* orthorhombic CuLiO2Sr (Imma, no. 74), periodic 1/1 multilayer: rSCAN hole conductivity effective mass (directional harmonic mean) 0.873 m0
* monoclinic MnMo2O8Zn (P2, no. 3), periodic 1/1 multilayer: r²SCAN (remark: doubtful) hole conductivity effective mass (directional harmonic mean) 1.574 m0
* Fe4Ti2SiGe (P4/mmm), 1 + 1 superlattice: SCAN+rVV10 hole conductivity effective mass (directional harmonic mean) 0.454 m0
* monoclinic Cd3Mg3SSeTe4 (Cm, no. 8), periodic 1/1 multilayer: r²SCAN hole conductivity effective mass (directional harmonic mean) 0.372 m0
* In3Ga3P4As2 (C222), 1 + 1 superlattice: PBEsol hole conductivity effective mass (directional harmonic mean) 0.112 m0
* rhombohedral Br2CaPbSe2Tl2 (R3m, no. 160), periodic 2/2 multilayer: r²SCAN+rVV10 hole conductivity effective mass (directional harmonic mean) 0.684 m0
* triclinic AlCu2InS2Te2 (P1, no. 1): AM05 hole conductivity effective mass (directional harmonic mean) 0.330 m0
* cubic potassium metatantalate (KTaO3) (Pm-3m, no. 221): r²SCAN (remark: doubtful) hole conductivity effective mass (directional harmonic mean) 1.471 m0